Calculated properties

rev-vdW-DF2//r²SCAN+rVV10 gives the reaction Fe* + 3 F* + Hacac(g) → Fe vacancy + FeF2(acac)(g) + HF(g) at a top Fe atom (originally bonded to 5 F) on FeF3(01-12) surface at its five-coordinated site (A = 1.33 nm² per surface cell) (remark: r2SCAN+rVV10 missed its lab check on which materials etch) an overall reaction energy per atom removed of 3.01 eV.
RPBE ΔSCF on r²SCAN+rVV10 geometries gives a Ga atom (bonded to 3 Cl, and to Rh of the surface) of intact adsorbed GaCl3 on bare Rh(111) slab (adsorption density 1.01 nm⁻²) (remark: its lab check passed, but had no case like this; its calibration, in a metal, may not carry over; at best metastable, as a reacted form is lower) a Ga 2p3/2 core-level binding energy relative to EF (calibrated against one experimental peak) of 1116.70 eV.
r²SCAN+rVV10 predicts that Co6 adsorbed on the α-cristobalite SiO2(101) surface with 4.9 Si-H groups per nm² (energetically preferred 3D or upright adsorption geometry) has a shortest Co-Co bond length in the cluster of 2.26 Å, a shortest distance to a surface H atom of 1.59 Å, a total Bader charge of the cluster of 0.29 e, a net spin magnetisation of the cluster by Hirshfeld partitioning of 13.8 μ_B and an E_adh (vs. isolated cluster at its as-adsorbed geometry, positive if bound) of 1.48 eV.
PBEsol ΔSCF on r²SCAN+rVV10 geometries predicts that a surface Si atom (bonded to 3 C, and to Cl of the adsorbate; 0.1 Å below the adsorbate-free surface's top heavy atom; Si-C 1.78 to 1.89 Å, Si-adsorbate Cl 2.26 Å) beside intact adsorbed HfCl4 on adsorbate-free 4H-SiC(11-20) surface (adsorption density 0.93 nm⁻²) (remark: its lab check passed, but had no case like this) has a binding energy Eb of the silicon 2p3/2 level with respect to the vacuum level of the surface without adsorbates (calibrated to one measured line) of 105.87 eV and a Si 2p3/2 binding energy shift relative to the substrate peak of 0.30 eV.